amorphous In2O3, In atom (bonded to 5 O; 3.90 Å from the defect) at interstitial H (charge -1; as a hydroxyl; nearest metals In at 2.7 Å, In at 2.8 Å, In at 2.9 Å, In at 3.2 Å and In at 3.7 Å) by r²SCAN (remark: such values missed their lab check, which had only other elements; a learned potential made the glass; metals trap two of the electrons, and in HSE06 such forms are almost never as stable as charge +1) → ¹¹⁵In quadrupolar coupling constant C_Q 235 MHz, quadrupole asymmetry parameter η 0.20
CH3CH2OH* → CH3CH2O* + H* step on rhodium(111) carrying 2.5 preadsorbed N,N'-dimethylacetamidinate (Me-amd) ligands per nm², 1.57 nm² cell, Me-amd: N,N'-dimethylacetamidinate by harmonic transition-state theory on optB88-vdW//rev-vdW-DF2 (remark: the same calculation in rev-vdW-DF2 missed its lab check on clean surfaces' barriers; any barrier to entering the layer is left out) → log10 of the reactive sticking probability at 300 °C, assuming no blocking by the layer -1.2
hydroxylated α-cristobalite SiO2(101) (single silanols, 4.9 OH/nm²), band of the C-C stretch of CH2 bonded to C and Si (mixed with the C-C stretch of CH3 bonded to C; rock of CH3 bonded to C; one mode per cell) at the reacting site after the step O-H* + Si(nPr)Cl3 → O-Si(nPr)Cl2* + HCl, 1.6 nm² cell by rev-vdW-DF2 (remark: the product may have lower forms) → average bond length for the stretching mode 1.540 Å
metathesis reaction YCl3 + AlI3 → YCl2I + AlClI2 in the gas phase by CCSD(T)//ωB97X-D3(BJ) (remark: not checked against measurements) → enthalpy of reaction at 298 K -2.5 kJ mol⁻¹
boron nitride [F-43m], Ar_i migration, path: the lowest for long-range travel, charge 0 by GGA-PBEsol (remark: not checked against measurements) → migration barrier 1.12 eV
tungsten carbide [P-6m2], vacancy-mediated hafnium diffusion, on W's site, paired with a vacancy of W by r²SCAN (remark: this method missed its lab check; may not be converged with the cell's size) → activation energy for diffusion with a frozen-in vacancy concentration 3.28 eV
β-Si3N4(0001) surface with 6.0 Cl atoms and 6.0 NH groups per nm², etch step (*N)2SiCl2 + HF(g) → (*N)SiCl2F + *NH (HF breaking the Si-N back bond; once the site has reacted with 1 HCl; the site also has a dative bond to *NH2), 1.50 nm² cell by r²SCAN+rVV10 → outward dipole moment of the cell at the TS relative to the unreacted surface -0.05 e Å
Zr-site Ti in amorphous Ru50Zr50, mean over sites by r²SCAN (remark: not checked against measurements; a learned potential made the glass; only 1 site gave a value; sites were chosen for an easy hop of the host's atom) → binding energy with an adjacent zirconium vacancy, positive when binding is favorable -0.18 eV, vacancy-mediated migration barrier into an adjacent Zr vacancy 0.39 eV
bare Si0.5Ge0.5(100), with buckled dimers (p(2×2)), Si atom (bonded to 3 Cl and Si) of intact adsorbed Si2Cl6, coverage 0.82 per nm² by r²SCAN ΔSCF on r²SCAN+rVV10 geometries (remark: not checked against measurements; one random arrangement of the alloy; at best metastable, as a reacted form is lower) → Si 2p3/2 XPS chemical shift referenced to the Si atom bonded to Si and 3 Cl in the free Si2Cl6 molecule -2.34 eV, Si 2p3/2 chemical shift in the initial-state approximation, referenced to silicon bonded to 3 Cl and one Si in the free Si2Cl6 molecule -0.56 eV, core-hole screening contribution to the Si 2p3/2 binding energy shift with respect to Si bound to 3 Cl and another Si in gaseous Si2Cl6 -1.78 eV
polar orthorhombic (Pca21) Hf0.5Zr0.5O2 with Ba on 3.12% of the cation sites and compensating vacancies on 1.56% of the O sites, (001) film at 0% biaxial strain, one quasi-random Zr16Hf15BaO63 cell, lowest unconstrained path found for polarization reversal in 32 formula units by r²SCAN+rVV10 (remark: not checked against measurements; the path passes a structure below both polar states) → transition-state energy for polarization switching, relative to the initial polar state 29.4 meV per formula unit
reaction Al(C2H5)(EtCp)* → Al(C2H5)* + (EtCp)* on Al/Ru-terminated RuAl(110) by rev-vdW-DF2 (remark: this method puts whole depositions too far uphill; an adsorbate's ring lies on the surface, and has nearly left its metal) → reaction energy with each species adsorbed separately -0.42 eV
hydroxylated bixbyite Y2O3(111), with 3.1 bridging OH per nm², etch step *Y + *OH + HF(g) + HF(g) → *Y-F + HF(g) + H2O(g) (HF turning OH into H2O, with a second HF as the proton's relay), 1.94 nm² cell by r²SCAN+rVV10 (remark: not checked against measurements; a barrierless path may exist; a higher saddle may lie on the way; the saddle covers only a later part of the step; the saddle may be that of another motion) → activation barrier relative to the initial state 0.12 eV, ETS relative to the separated reactants -2.49 eV, overall barrier including desorption (largest rise from any state to a later one) 1.97 eV